Computed values

ScHf2N3 (P-3m1, #164) by Eliashberg theory (on r2SCAN's linear response, with PBEsol's spin-orbit correction) => linear specific heat coefficient γel (r2SCAN, incl. any SOC correction) 5.63 mJ/(mol K²), Tc (anisotropic Eliashberg, r2SCAN, any SOC correction included) 4.9 K, λ 0.59, isotropic Eliashberg Tc (r2SCAN, SOC-corrected where applicable) 4.4 K, superconducting gap variation across the Fermi surface (r2SCAN, SOC-corrected where applicable) 55 %, London magnetic penetration depth of the defect-free crystal (r2SCAN plus any SOC correction) 35 nm